DFT results

Calculations on substitutional cobalt on the nickel site in Cu2Ni (#225) (on 1 of 8 sublattice sites) with r2SCAN (remark: doubtful: the moment doesn't fit the electron count, so bands are partly filled on this k-mesh) yield a total magnetization of the cell of 2.857 Bohr magnetons and a largest local magnetic moment (spin contribution) of 1.923 Bohr magnetons.

With PBEsol, we obtain for a (10-10) slab of Al3Pt2 (#164) (d_slab = 3.6 Å) a workfunction of 4.65 eV.